We ran r2SCAN on Al2Cu2PdFeHf2 (space group P-4m2) and found that its N(E_F) including spin-orbit coupling is 0.49 per eV per atom.

We ran r2SCAN on PaCuKS4 (space group P21/m) and found that its N(E_F) including spin-orbit coupling is 0.12 per eV per atom.

When RhWB (space group Cmcm) is calculated with r2SCAN, the N(E_F) including spin-orbit coupling is 0.59 per eV per atom and the E_coh (SOC) is 6.60 eV atom⁻¹.

When In2PtPd9 (space group P4/mmm) is calculated with r2SCAN, the N(E_F) including spin-orbit coupling is 0.94 per eV per atom.

We ran r2SCAN on SnZn2Ba2Ge (space group P-6m2) and found that its N(E_F) including spin-orbit coupling is 0.19 per eV per atom.

We ran r2SCAN on BiSnAu3 (space group P21/c) and found that its N(E_F) including spin-orbit coupling is 0.37 per eV per atom.

When TaCu2Ge (space group P4/mmm) is calculated with r2SCAN, the N(E_F) including spin-orbit coupling is 0.33 per eV per atom.

When Co2VTa (space group P4/mmm) is calculated with r2SCAN, the N(E_F) including spin-orbit coupling is 0.48 per eV per atom and the E_coh (SOC) is 5.52 eV atom⁻¹.

When Ir3ZrB4 (space group P63/m) is calculated with r2SCAN, the N(E_F) including spin-orbit coupling is 0.33 per eV per atom and the E_coh (SOC) is 6.74 eV atom⁻¹.

When Cu2Tl2GeTe4 (space group Fmm2) is calculated with r²SCAN+rVV10, the N(E_F) including spin-orbit coupling is 0.02 per eV per atom.

We ran r2SCAN on NpPd2K2S4 (space group C2/m) and found that its N(E_F) including spin-orbit coupling is 0.35 per eV per atom.

We ran r2SCAN on Al2CoTa3N (space group Fd-3m) and found that its N(E_F) including spin-orbit coupling is 0.48 per eV per atom and its E_coh (SOC) is 6.33 eV atom⁻¹.